Computed values

monoclinic As₂OSe₂ (P2₁) | r2SCAN+D3(BJ) | reciprocal of the direction-averaged inverse hole effective mass 0.253 m0 | highest Γ-point phonon frequency of the simulation cell 749.1 cm-1
orthorhombic YGa₂AlN₄ (Pmm2) | rVV10 | reciprocal of the direction-averaged inverse hole effective mass 2.220 m0
Zn4VPN6 (Cm) | DFT-r2SCAN | reciprocal of the direction-averaged inverse hole effective mass 0.950 m0
Rb4Au4Se3S (Imm2) | DFT-r2SCAN | reciprocal of the direction-averaged inverse hole effective mass 0.860 m0 | highest Γ-point phonon frequency of the simulation cell 321.0 cm-1 | enthalpy of mixing ΔH_mix from the Cmcm end members RbAuS and RbAuSe 1.248 meV per atom
K2NiF2Br2 (C2/m) | r2SCAN+rVV10 (remark: doubtful) | reciprocal of the direction-averaged inverse hole effective mass 3.069 m0
monoclinic Mg₂VN₃ (C2/c) | optB86b-vdW | reciprocal of the direction-averaged inverse hole effective mass 0.491 m0
monoclinic Ba₂Sb₂O₂Te₃ (C2/m) | DFT-r2SCAN (remark: doubtful) | reciprocal of the direction-averaged inverse hole effective mass 0.250 m0
orthorhombic Au₂CdHfSe₂Te₂ (Fmm2) | AM05 | reciprocal of the direction-averaged inverse hole effective mass 0.508 m0